First-principles data

crystal	space group	system	method	surface formation energy [J m⁻²]
Zn₅S₄Te(100) slab	I-4	17.4 Å film	PBEsol	0.92